When Ge substituting for Al (next to 9 Al and 3 Cu) in Cu4Al3 in R-3m (16.7% Ge) is calculated with DFT-PBEsol, the N(E) within ~0.4 eV of EF is 0.322 states/eV per atom. When TiSe2 in C2/m is calculated with vdW-DF2, the N(E) within ~0.4 eV of EF is 0.314 states/eV per atom.